DFT results

Q: What does PBEsol on HSE06 geometries give for the (F_O–H_i) defect complex in sapphire (aluminum(III) oxide) (charge -1, spin 1/2, about C1 symmetry, nucleus: Al with 5 O at 1.85 to 2.13 Å, with the most spin) (remark: this charge is never the stable one)?
A: The quadrupole coupling constant CQ(²⁷Al) is -8.56 MHz and the N↑ − N↓ in the atom's Voronoi cell is 0.247 electrons.